crystal, space group, case, method, result
vacancy-ordered double perovskite Cs2SnBr6, Fm-3m, -, DFT-r2SCAN, volume 37 Å³ per atom
ZrTiC2, "P4/mmm, No. 123", -, DFT-PBEsol, density of states within about 0.2 eV of the Fermi level 0.158 states/eV per atom; mean Fermi velocity 4.832 10⁵ m/s
Cr3Mo, "Cmmm, No. 65", +2% uniaxial strain parallel to [010], SevenNet-l3i5 (machine-learned potential), volume 13 Å³ per atom
NbTaLi2O6, "C2/m, No. 12", -, MACE-MPA-0 (machine-learned potential), highest zone-centre vibration of the computed cell 743.9 cm⁻¹; energy relative to the C2 order 0.339 meV/atom
ScInSi2O7, C2, +2% uniaxial strain along [010], DFT (LDA), volume 12 Å³ per atom
MoZrTi2Si4, "Pm, No. 6", +1.2% uniaxial strain parallel to [100], DFT-PBE, "density of states within about 0.2 eV of the Fermi level 0.559 states/eV per atom; energy relative to the unstrained cell 1.681 meV/atom; uniaxial stress, positive in tension 2.980 GPa"
SrBaF4, "Pmn21, No. 31", +3.6% [010]/[100] shear strain, PET-OMat-S (machine-learned potential), energy relative to the unstrained cell 1.787 meV/atom; shear stress 0.916 GPa
ZnMg3O4, "Pm-3m, No. 221", "+2% biaxial strain parallel to (001), zero out-of-plane strain", HSE06@PBE, calculated smallest direct gap 4.481 eV